Computed values

Within optB86b-vdW on r2SCAN geometries, interstitial Pt in WSi2 [I4/mmm] (remark: not checked against measurements; may not be converged with the cell's size) is found to have a solution energy (against bulk Pt) of 3.89 eV.

A Si atom (in C3H9Si; bonded to 3 C, and to O of the surface) of the adsorbed product of the step SiMe3(NMe2) → SiMe3* + NMe2* on pristine (0001) facet of α-phase Al2O3 (adsorbed at a surface density of 0.73 × 10¹⁴ per cm²) was studied in PBEsol ΔSCF on r2SCAN+rVV10 geometries (remark: its lab check passed, but had no case like this; the product may have lower forms), where its core-level Si 2p3/2 binding energy (from the vacuum level of the adsorbate-free surface, calibrated to one measured line) equals 105.37 eV.

Ga in place of one Co atom 3.0 Å below the Co/Si-terminated CoSi(100) surface was studied in r2SCAN+rVV10 on rescaled rev-vdW-DF2 geometries (remark: the same calculation in rev-vdW-DF2 missed its lab check on pure metals; the slab may have a lower magnetic state; the clean slab may be magnetic; metastable, as a structure with a displaced host atom lies lower), where its substitution energy (Ga taken from gaseous GaH3 minus 3/2 H2, Co returned to ferromagnetic solid Co) equals 0.42 eV.

Within rev-vdW-DF2, the band of the Si-O stretch of O bonded to Hf and Si (the lower in wavenumber of 2 such; one mode per cell) at the reacting site after the step O-H* + O-Hf(C5H5)(NMe2)2* → (O)2Hf(C5H5)(NMe2)* + HNMe2 (earlier: HfCp(NMe2)3 binds at O-H and loses NMe2 as HNMe2) on amorphous SiO2 surface model (OH coverage = 4.1 nm⁻²) (1.5 nm² surface cell) (remark: not checked against measurements; one small patch, and a learned potential made the glass; the product may have lower forms) is found to have an infrared intensity (per cell, field normal to the surface) of 1.3 km/mol.

The O atom (of those within 4 Å) whose 1s level changes most at an O vacancy (charge +2) in amorphous In-Ga-Zn oxide (In:Ga:Zn = 1:3:6) was studied in LAK ΔSCF on r2SCAN geometries (remark: not checked against measurements; a learned potential made the glass; without the cell's charged background, about 0.2 eV higher per unit of positive charge; some sites aren't minima in HSE06; some sites include a lasting rearrangement of the glass), where its core-level O 1s binding-energy shift (relative to its element's mean in the defect-free film, mean over 17 sites) equals 0.16 eV, its core-level O 1s binding-energy shift (relative to its element's mean in the defect-free film, lowest of 17 sites) equals -0.89 eV, its core-level O 1s binding-energy shift (relative to its element's mean in the defect-free film, highest of 17 sites) equals 0.87 eV, its core-level O 1s binding-energy shift (relative to its element's mean in the defect-free film, mean over the 3 sites where it's bonded to 2 Ga and 1 Zn) equals 0.26 eV, its core-level O 1s binding-energy shift (relative to its element's mean in the defect-free film, mean over the 3 sites where it's bonded to 1 In, 1 Ga and 1 Zn) equals 0.06 eV and its core-level O 1s binding-energy shift (relative to its element's mean in the defect-free film, mean over the 4 sites where it's bonded to 1 In, 1 Ga and 2 Zn) equals 0.41 eV.

the gas-phase dissociative ionization e⁻ + GaMe(nBu) → Ga(nBu) + CH3⁺ + 2 e⁻ was studied in B2GP-PLYP-D3(BJ)//ωB97X-D3(BJ) (remark: not checked against measurements), where its thermochemical threshold energy at 0 K equals 11.20 eV.

Within DFT (PBEsol), the band of the antisymmetric Si-H stretch of SiH3 bonded to Ge (4 modes per cell) at the reacting site after the step Si2H6(g) → SiH3* + SiH3* (at the two atoms of one dimer (bare Ge and bare Ge)) on otherwise H-covered Si(001)-2×1 (2.4 nm² cell) (remark: the product may have lower forms) is found to have a mean length of the stretching bonds of 1.499 Å.

Within DFT (r2SCAN), S_As substitutional defect in the As core of a 60° full dislocation in GaAs [F-43m] (Burgers vector 1/2⟨110⟩, line along ⟨110⟩, glide plane (111), core structure: glide set, with a 5/7 ring and a single period, one defect per 16.0 Å of line) (remark: this method missed its lab check in Si; includes the potential of a charged line, which depends on the cell) is found to have a binding energy to the dislocation (positive if they attract, charge +1) of 0.58 eV.

a t-HfO2 (100) slab in vacuum (P42/nmc, 8 cation layers) (indices referred to a 3.6 × 3.6 × 5.2 Å cell, in-plane lattice parameters optimized, as-cut areas used, clean surfaces) was studied in r2SCAN+rVV10 (remark: not checked against measurements; the film left that phase as it relaxed, and what it became depends on the search), where its excess energy per surface area (mean of both faces, relative to the crystal) equals 1.147 J/m², its energy relative to the bulk monoclinic (P21/c) phase equals 456.8 meV per cation and its magnitude of the difference between its faces' vacuum levels equals 0.00 eV.

Within PBE0-D3(BJ) on r2SCAN+rVV10 geometries, the reaction Si-C + HCl → Si-Cl + H-C of one molecule with one Si-C bond in CH2-bridged OSG (SiCOH) with CH2 at 25% of the bridging sites (modeled as Si32C16O48H32) (at the bond giving the lowest saddle point located) (remark: barely checked against measurements; the glass is a bond-switching model; probably about 0.2 eV too low, to judge by coupled cluster on molecules) is found to have an activation barrier (from the molecule's lowest state beside the bond) of 1.46 eV.

Within DFT (r2SCAN), an O atom (bonded to 1 In and 3 Zn; 3.48 Å from the defect) at interstitial H (charge +1; as a hydroxyl; nearest metals Zn at 2.4 Å, In at 2.6 Å, In at 2.7 Å, Zn at 2.9 Å and Zn at 3.0 Å) in a-InGaZnO4 obtained at a quenching rate of 3 K ps⁻¹ (remark: such values missed their lab check; a learned potential made the glass) is found to have a quadrupole coupling C_Q of ¹⁷O of -1.69 MHz and a field-gradient asymmetry η of 0.18.

The reaction O-H* + Sn(NMe2)4 → O-Sn(NMe2)3* + HNMe2 (first ligand exchange) on hydroxylated (110) face of rutile SnO2 with 4.7 terminal OH and 4.7 bridging OH per nm² (1.29 nm² supercell) was studied in RPBE//r2SCAN+rVV10 (remark: not checked against measurements; charge probably enters the slab's conduction band, so it's sensitive to the k-mesh and method; sensitive to the slab's thickness), where its reaction energy (from the separated reactants to the separated products, at the best site found) equals 0.36 eV.

Within ωB97X-D3(BJ), gaseous SbCl2(NMe2)⁻ (doublet, anion of: dichloro(dimethylamido)antimony) is found to have a Hirshfeld spin population on the dimethylamido ligand of 0.12.

Within DFT-LDA, (Al, Ta) co-doped SrHfO3 perovskite (1 Al and 1 Ta on Hf sites per 8 f.u.) (lowest-energy configuration found, zero stress, space group P-1, pseudocubic axes with a ≤ b ≤ c) (remark: not checked against measurements) is found to have a lattice constant a of 3.990 Å, a lattice constant b of 3.991 Å, a lattice constant c of 3.999 Å, a volume per formula unit of 63.69 Å³, a mean bond angle at the anions that join octahedra of 160.5 degrees and a largest deviation of a cell angle from 90° of 0.1 degrees.

Within CCSD(T) with measured sublimation enthalpies and rev-vdW-DF2's formation energy of the solid, the reaction Ti(N(CH3)2)3Cp(g) + 2 SiCl4(g) + 5 H2(g) → TiSi2(s) + 3 CH3NCH2(g) + 5/2 C2H4(g) + 8 HCl(g) is found to have a reaction enthalpy at 298 K of 9.51 eV.

Co [P63/mmc] was studied in r2SCAN on rescaled PBEsol geometries (remark: not checked against measurements), where its bulk ballistic conductance per area at 300 K (along [11-20]) equals 1.06 ×10¹⁵ S/m².

An In atom (with a share of the trapped electrons; neighbours O at 2.08, 2.15 and 2.20 Å; nearest metal Ga at 2.75 Å; 1.77 Å from the defect) at an O vacancy (charge 0; the missing O was bonded to 1 In and 3 Ga; nearest metals In at 1.8 Å, Ga at 2.0 Å, Ga at 2.3 Å, Ga at 2.3 Å and Zn at 3.5 Å) in amorphous In-Ga-Zn oxide (In:Ga:Zn = 2:3:1) was studied in DFT (r2SCAN) (remark: a learned potential made the glass), where its gain of s electrons in the atom's sphere (relative to the same atom without the defect) equals 0.20.

CH3CCH* dissociation to CH2CCH* + H* at the (321) surface of molybdenum was studied in harmonic transition-state theory on r2SCAN+rVV10//rev-vdW-DF2 (remark: the same calculation in rev-vdW-DF2 missed its lab check on barriers), where its log10 of the forward rate constant in s⁻¹ (200 °C) equals 8.7, its log10 of the forward rate constant in s⁻¹ (300 °C) equals 9.4, its log10 of the forward rate constant in s⁻¹ (400 °C) equals 9.8, its log10 of the backward rate constant in s⁻¹ (300 °C, per site at unit coverages) equals 6.1 and its log10 of the reaction probability per collision from the gas (300 °C) equals 0.0.

Within transition-state theory on optB88-vdW//r2SCAN+rVV10, the reaction Ru(CO)3(tmm·H)* + H2 → Ru(CO)2(tmm·H)(H2)* + CO on hydroxylated monoclinic ZrO2(-111), with 4.5 bridging OH per nm², carrying the product of O-H* + Ru(tmm)(CO)3 → O-Ru(CO)3(tmm·H)* (1.33 nm² cell, gas at 10 Pa) (remark: not checked against measurements; a lower path may exist; the ligand could probably leave far faster unaided) is found to have a Arrhenius activation energy of the reaction from the adsorbed state (250 °C) of 0.90 eV, a log10 of the rate constant of the reaction from the adsorbed state in s⁻¹ (250 °C) of 5.5 and a log10 of the reaction probability per collision (250 °C) of -9.7.

Within ωB97M-V//ωB97X-D3(BJ), the gas-phase dissociation MoCpF → MoCp + F (remark: not checked against measurements) is found to have a bond dissociation energy at 0 K of 6.50 eV.

Within r2SCAN+rVV10, epitaxial Co strained to the in-plane lattice of Ta(110) (remark: this method missed its lab check on wetting; the reference is hcp Co, though this method puts fcc lower) is found to have an energy per atom to add monolayer 1 from the unstrained bulk metal (negative if it wets) of 0.03 eV, an energy per atom to add monolayer 2 from the unstrained bulk metal of 0.34 eV, an energy per atom to add monolayer 3 from the unstrained bulk metal of 0.46 eV and a change in surface energy from the first monolayer, against the bulk metal of 0.07 J/m².

Within a mean-field microkinetic model on r2SCAN+rVV10//rev-vdW-DF2 (worse than guessing on published processes), thermal ALD of Al3Sc on Al/Sc-terminated Al3Sc(111) from ScCp3, then Al(CH3CH(CH2)CH3)3 (doses: 10 Pa for 2 s then 100 Pa for 10 s, with 5 s purges) (remark: this model missed its lab check; the precursor already loosens a ligand as it lands; the model has no sink for the precursor's carbon, so any that stays limits growth; the cycles deposit an excess of the co-reactant's metal, with solid C favoured; the co-reactant alone keeps depositing its own metal) is found to have a net Al growth per cycle (200 °C) of 3.6 atoms/nm², a net Sc growth per cycle (200 °C) of 0.00 atoms/nm², a net Al growth per cycle (300 °C) of 830 atoms/nm² and a net Sc growth per cycle (300 °C) of 0.00 atoms/nm².

An O atom (bonded to 2 Ga and 1 Zn at 1.86 to 1.98 Å) in amorphous gallium-zinc oxide (1:1 Ga:Zn) (defect-free quenched configuration #1) was studied in DFT (r2SCAN) (remark: such values missed their lab check; a learned potential made the glass), where its quadrupole coupling C_Q of ¹⁷O equals 5.07 MHz and its field-gradient asymmetry η equals 0.55.

Within DFT (r2SCAN), Ca/Hf co-substituted wurtzite AlN with cation-site fractions of 8.33% Ca and 8.33% Hf ((0001) film, +3% biaxial strain, one Al40Ca4Hf4N48 SQS) (remark: not checked against measurements) is found to have a lattice constant a of 3.303 Å and a lattice constant c of 4.923 Å.

Within ωB97X-D3(BJ), gaseous MoO2H (name: hydridodioxomolybdenum) is found to have a Mo-O distance (center to ligand) of 1.670 Å, a Mo-H distance of 1.719 Å, a H-Mo-O angle of 108 degrees and a O-Mo-O angle of 112 degrees.

Within transition-state theory on r2SCAN+rVV10, the reaction HfCpCl3 → Hf(C5H5)Cl2* + Cl* (HfCpCl3 = trichloro(cyclopentadienyl)hafnium) at a full inhibitor layer of aniline (bound by aniline → C6H6N* + ½ H2; 1.9 per nm²), less one molecule per cell, on bare Ru(0001) surface (at a gas pressure of 10 Pa, in a 1.57 nm² simulation cell) (remark: not checked against measurements; an unconfirmed saddle; the product can fall back, so it assumes a further step that takes 1 s; with estimated vibrations) is found to have a log10 of the net rate per site in s⁻¹, ignoring competing reactions (150 °C) of 4.0, a log10 of the net rate per site in s⁻¹, ignoring competing reactions (250 °C) of 3.7 and a log10 of the net rate per site in s⁻¹, ignoring competing reactions (350 °C) of 3.3.

Within HSE06 on r2SCAN geometries, an In atom (neighbours O at 2.08, 2.11, 2.13, 2.20 and 2.34 Å; H at 2.01 Å; nearest metal Zn at 3.12 Å; 2.01 Å from the defect) at an O vacancy holding two H (charge +1; as two H on metals; the missing O was bonded to 2 In, 1 Ga and 1 Zn; nearest metals In at 2.1 Å, In at 2.1 Å, Ga at 2.3 Å, Zn at 2.8 Å and Ga at 3.3 Å) in amorphous indium gallium zinc oxide with an atomic ratio of In:Ga:Zn = 3:1:2 (remark: a learned potential made the glass; this form is never the stable one in HSE06) is found to have a net s spin on the atom (in its PAW sphere) of -0.002 electrons, a net p spin on the atom (in its PAW sphere) of -0.002 electrons and a net d spin on the atom (in its PAW sphere) of -0.001 electrons.

the Σ21 (4-21)[11-2] symmetric tilt grain boundary in fcc Ir was studied in DFT (r2SCAN), where its shortest Ir-Ir distance equals 2.51 Å.

gaseous SiFClI2 (name: chlorofluorodiiodosilane) was studied in ωB97X-D3(BJ), where its zero-point energy equals 0.194 eV, its lowest harmonic wavenumber equals 82 cm-1 and its highest harmonic wavenumber equals 919 cm-1.

the gas-phase reaction AlMe2(NiPr2) → AlMe2(NHiPr) + propene was studied in transition-state theory on ωB97M-V//PBE0-D3(BJ) (remark: not checked against measurements), where its log10 of the high-pressure rate constant in s⁻¹ (200 °C) equals -17.6, its log10 of the high-pressure rate constant in s⁻¹ (300 °C) equals -12.2 and its log10 of the high-pressure rate constant in s⁻¹ (400 °C) equals -8.4.

SnRhZr [P-62c] (at the r2SCAN equilibrium geometry) was studied in DFT (r2SCAN), where its product ρλ of resistivity and mean free path (constant mean free path, along a) equals 99.7 ×10⁻¹⁶ Ω m², its product ρλ of resistivity and mean free path (constant mean free path, along c) equals 15.4 ×10⁻¹⁶ Ω m² and its product ρλ of resistivity and mean free path (constant mean free path, from the conductivity's mean over directions) equals 35.3 ×10⁻¹⁶ Ω m².

the gas-phase electron-impact dissociative ionization HfCl2(NH3) + e⁻ → Cl⁺ + HfCl(NH3) + 2e⁻ was studied in ωB97M-V//ωB97X-D3(BJ) (remark: not checked against measurements; spin-contaminated), where its thermochemical threshold energy at 0 K equals 17.94 eV.